Calculated properties

Within TASK on r2SCAN geometries, Zn₂SnO₄ (P₄₁₂₂) doped with 1.5×10^21 cm^-3 W on Sn sites (12.5% substitution) (periodic neutral impurities, r2SCAN lattice of the undoped host, spin-orbit coupling neglected) (remark: not checked against measurements) is found to have a M_tot per dopant of 2 μ_B, a W local moment of 1.66 μ_B and a moment carried by the atoms neighbouring tungsten of -0.06 μ_B.
InAlP2 (P-4m2) with Ge on 12.5% of the In sites (1.4×10²¹ cm⁻³) (ordered alloy, periodic array of neutral dopants, at the undoped r2SCAN lattice, no spin-orbit coupling) was studied in LAK on r2SCAN geometries (remark: not checked against measurements), where its M_tot per dopant equals 0.94 μ_B, its Ge local moment equals 0.18 μ_B and its moment carried by the atoms neighbouring germanium equals 0.28 μ_B.
Within r2SCAN, R3m-phase InGaZnO₄ doped on the Zn site at Mn/(Mn + Zn) = 11.1 at.% (1.4×10²¹ Mn atoms/cm³) (Ga, Zn in separate layers, ordered array of neutral dopants, undoped-host r2SCAN cell, site point group Cs) (remark: not checked against measurements) is found to have a M_tot per dopant of 4.98 μ_B.
γ-InSe (R3m) with 3.12 % of the Se atoms substituted by N, i.e. 5.3×10²⁰ N per cm³ (bulk layered solid, neutral supercell doping, In-bonded site (3 neighbors) in the +z half of its layer, frozen undoped r2SCAN+rVV10 lattice, site point group 3m, scalar-relativistic (no SOC)) was studied in TASK on r2SCAN+rVV10 geometries (remark: not checked against measurements; another form is close in energy, and other methods may prefer it; its carriers are neither clearly free nor bound), where its M_tot per dopant equals 0.94 μ_B, its N local moment equals 0.41 μ_B and its moment carried by the atoms neighbouring nitrogen equals -0.01 μ_B.